Computed values

Crystal; Symmetry; Theory; Density [g/cm³]; Energy above competing phases [meV/atom]; Cohesive energy [eV/atom]
KNbCl6; F-43m; r²SCAN+rVV10; 2.46; 23; 3.72